{"compound": "triclinic Ba3Pt4Zn7", "space_group": "P-1", "system": "neutral Zn self-interstitial, 28-site supercell, all Δμ = 0 relative to the elemental phases", "method": "r2SCAN+D3(BJ)", "formation energy E_f [eV]": 0.5}
{"compound": "tetragonal YRh4Si2", "space_group": "P4_2/mnm", "system": "Al-on-Si substitution, 1 of 8 replaced", "method": "HSE06", "remark": "doubtful: it includes the strain energy of another functional's geometry", "substitutional energy [eV]": 0.7}
{"compound": "hexagonal La2PdAs2", "space_group": "P6_3/mmc", "system": "neutral La-on-Pd antisite, 30-atom simulation cell", "method": "N12", "mean density of states in a window of roughly ±0.4 eV centred on EF [states/eV per atom]": 0.416}
{"compound": "trigonal B6N3P2As", "space_group": "P3m1", "system": "neutral P-on-B antisite (site 5 of 6), 48-site supercell, all Δμ = 0 relative to the elemental phases", "method": "r2SCAN+SOC", "remark": "doubtful: it includes the strain energy of another functional's geometry", "formation energy E_f [eV]": 5.5}
{"compound": "monoclinic GaSiGe2C3N", "space_group": "Pm", "method": "AFQMC", "cohesive energy per atom [eV atom⁻¹]": 5.470}
{"compound": "orthorhombic LaIrZn", "space_group": "Pnma", "system": "neutral La-site vacancy, 24-atom simulation cell", "method": "HISS", "mean density of states in a window of roughly ±0.4 eV centred on EF [states/eV per atom]": 0.347}
{"compound": "trigonal In4Ga2AsSb5", "space_group": "P3m1", "system": "neutral In-site vacancy (site 3 of 4), 36-site supercell, all Δμ = 0 relative to the elemental phases", "method": "r2SCAN", "remark": "doubtful", "formation energy E_f [eV]": 2.1}
{"compound": "WRuNi2", "space_group": "I4/mmm", "method": "r2SCAN", "lattice parameter a [Å]": 3.644, "c [Å]": 7.547, "density ρ [g/cm3]": 13.33, "nearest-neighbor distance averaged over all atoms [Å]": 2.577, "closest atom–atom distance [Å]": 2.577}